DFT results

MIM structure with a monoclinic HfO2(010) dielectric, TiN(001) electrodes and 3.7 × 10¹⁴ cm⁻² of excess O, added Mg atom (bonded to 5 O at 1.96 to 2.17 Å; 3.2 Å into the monoclinic HfO2(010) from the electrode's outer plane) at Mg on Hf's site (3.2 Å into the monoclinic HfO2(010) from the electrode's outer plane) in a stack | LAK ΔSCF on r2SCAN geometries (remark: atoms' shifts narrowly missed their lab check; one small model of the interface; the oxide's binding energies are probably too high) | Mg 2p core-level binding energy referenced to E_F and calibrated against one experimental peak: 50.27 eV